Calculations on C on O's site in monoclinic ZrO2 [P21/c] (on the O site with 3 Zr neighbours at a mean 2.09 Å, net spin 0 μB at charge +6 and 1 μB at charge +5) with HSE (remark: it has rearranged away from the named sites; one charge is never the lowest (negative U); an unsure charge correction; such values missed their lab check) yield a relaxation energy (charge +6, from the geometry of charge +5) of 2.15 eV, a Huang Rhys factor (charge +6, from the geometry of charge +5) of 42, an effective phonon energy (charge +6, along the +6/+5 configuration coordinate) of 49 meV, a relaxation energy (charge +5, from the geometry of charge +6) of 1.43 eV, a Huang Rhys factor (charge +5, from the geometry of charge +6) of 26 and an effective phonon energy (charge +5, along the +6/+5 configuration coordinate) of 50 meV.
Calculations on the V$_\text{N}$-Ge$_\text{Ga}$ complex in gallium(III) nitride (charge +1, spin 1/2, about C3v symmetry, nucleus: Ga with 4 N at 1.94 to 1.95 Å, 5.2 Å from the atom with the most spin) with PBEsol on HSE06 geometries (remark: the isotropic part lacks core polarization) yield an isotropic ⁶⁹Ga hyperfine coupling a of -9.84 MHz and an axial ⁶⁹Ga hyperfine coupling b (A∥ = a + 2b) of 0.48 MHz.
With r2SCAN+rVV10//rev-vdW-DF2, we obtain for SiH$_{3}$SiH(ads) → SiH$_{3}$(ads) + SiH(ads) on NiSi(010) (Ni–Si termination, axis order b < a < c) (remark: not checked against measurements; a pose with a barely broken bond is lower) a reaction energy (each species adsorbed separately) of 0.00 eV.
Calculations on the Se recoil in tungsten(IV) selenide (2H stacking, CN = 3 (W), 150-atom cell, 0 K, cell parameters from r2SCAN+rVV10, launched in the [-1 0.04 0.96 0.42] direction, 4° off the nearest bond, miss distance 0.2 Å from the W atom 2.5 Å in front) with r2SCAN molecular dynamics yield a farthest excursion of the struck atom (after a recoil of 6.91 eV) of 0.70 Å, a farthest excursion of the struck atom (after a recoil of 11.9 eV) of 1.11 Å, a farthest excursion of the struck atom (after a recoil of 17.2 eV) of 1.44 Å, a farthest excursion of the struck atom (after a recoil of 20.6 eV) of 1.63 Å, a farthest excursion of the struck atom (after a recoil of 24.8 eV) of 1.88 Å and a farthest excursion of the struck atom (after a recoil of 29.7 eV) of 2.17 Å.
With r²SCAN, we obtain for (O$_{2}$)_i in a-GaZnO (Ga:Zn = 2:1) (remark: a learned potential made the glass; not checked against measurements; it may sooner change its charge at most sites; a lower hop is often missed; one hop doesn't show how mobile it is) a standard deviation over sites beside voids of the lowest single-hop barrier (charge 0, O2 moves to another place) of 0.95 eV.
With r2SCAN on r2SCAN+rVV10 geometries, we obtain for an O atom (bonded to C and Hf, and to Mo of the surface) of intact adsorbed Hf(MeCp)2Me(OMe) on clean Mo(110) surface (surface coverage 0.65 nm⁻²) (remark: partly dissociated, with a bond stretched by over 18%; at best metastable, as a reacted form is lower) a Bader charge of O (ground state) of -1.23 e, a Bader charge of O (with the core hole, counting its charge) of -0.76 e and an adsorbate's gain of Bader electrons with the core hole (which overstates the charge transfer) of 0.60.
With PBEsol ΔSCF on r2SCAN geometries, we obtain for the V$_\text{C}$-S$_\text{C}$ complex in 4H-carborundum [P6$_{3}$mc] (4H polytype, charge +2, on the C site with 4 Si at 1.89 Å and the C site with 4 Si at 1.88 to 1.90 Å, atom: S with 4 Si at 2.17 to 2.39 Å, part of the defect) (remark: such values missed their lab check, which had only other elements) a core-level S 2p binding-energy shift (relative to S on C's site at charge +2) of -0.37 eV.
With r2SCAN+rVV10, we obtain for the reaction Ta-O + HCl → Ta-Cl + H-O of one molecule with one Ta-O bond in Ta$_{2}$O$_{5}$ in the amorphous state (after reaction at one 2.01 Å bond chosen for a low-lying TS, a site with 5 O neighbors on the attacked Ta and 3 Ta on the leaving O, at 100° and 141° to the bond) (remark: a learned potential made the glass; the attacked bond doesn't fully break) a Bader charge of the attacked Ta of 2.90 e, a Bader charge of the leaving O of -1.34 e, a Bader charge of the molecule's Cl of -0.60 e and a Bader charge of the transferred H of 0.65 e.